formula & space group & method & calculated band gap [eV] \\
\hline
Zn2SnSiAsP3 & P1 & DFT (LDA) & 1.16 \\